Simulation summary

A Hf atom (bonded to 4 N, and to F of the surface) of intact adsorbed Hf(NMe2)4 on amorphous HfO2 with 6.7 F atoms/nm² (adsorbate coverage of 0.84 per nm²) was studied in r2SCAN ΔSCF on r2SCAN+rVV10 geometries (remark: its lab check passed, but had no case like this; one small patch, and a learned potential made the glass; the surface is metastable, as it has a lower form; less sure for a transition metal in a compound), where its hafnium 4f7/2 core-electron binding energy shift (ΔCEBE) from the same level in the substrate equals -0.23 eV, its Hf 4f7/2 initial-state shift vs. the substrate line equals -0.19 eV and its Hf 4f7/2 final-state shift vs. the substrate line equals -0.04 eV.